DFT results

Calculations on B replacing Al at the 180° (10-10) DW in wurtzite-phase AlN (IDB*-type zigzag wall, +2% biaxial c-plane strain, defect charge 0, wall area per defect 93 Å², migration under a flat-wall constraint) with HSE06 on r²SCAN+rVV10 geometries (remark: not checked against measurements) yield a barrier to the wall stepping through the defect in the more favourable direction of 2.343 eV, a ΔE‡ of the domain-wall step through the defect, harder direction of 2.361 eV, a largest overall uphill energy for the domain wall to get past the defect, easier of the two directions of 2.584 eV, an overall energy barrier for the domain wall to pass the defect, harder direction of 2.584 eV and a DW migration barrier, defect-free, same wall area of 2.491 eV.
Calculations on a parallel bilayer of HfS2 on H-MoTe2 in AbA CaB stacking (sites labeled bottom to top, uppercase for anions and lowercase for cations, strained to the same lattice parameter) with LDA (remark: not checked against measurements; rough, as the gap is nearly or fully closed) yield an energy change on going from AbA BcA to this stacking of 46.80 meV per unit cell, a vdW gap d_vdW (atomic plane to atomic plane) of 3.214 angstrom, an out-of-plane potential difference (top minus bottom, in vacuum) of -338.2 mV, an interlayer C-mode frequency (rigid-layer approximation) of 8.0 cm^-1 and an interlayer breathing mode frequency in the rigid-layer approximation of 27.1 cm^-1.
Calculations on the reaction 2 Ru(C6H6)(chd)(g) + 6 SiH3Cl(g) → Ru2Si3(s) + 2 C6H6(g) + 3 SiCl2(g) + 6 C2H2(g) + 11 H2(g) (chd: 1,3-cyclohexadiene) with optB88-vdW//rev-vdW-DF2 (remark: this method missed its lab check, putting depositions too far uphill) yield an electronic contribution to the reaction energy of 12.52 eV, a ΔG_rxn (200 °C, each gas at 1 bar) of 1.80 eV, a ΔG_rxn (300 °C, each gas at 1 bar) of -0.14 eV and a ΔG_rxn (400 °C, each gas at 1 bar) of -2.10 eV.
Calculations on O at the bcc W Σ5 (210)[001] symmetric tilt GB (solute coverage of one atom per 0.90 nm²) with r²SCAN (remark: not checked against measurements) yield a surface binding energy of the solute relative to an interstitial site in bulk W, negative for binding, at the most stable site on either fracture surface of -5.77 eV.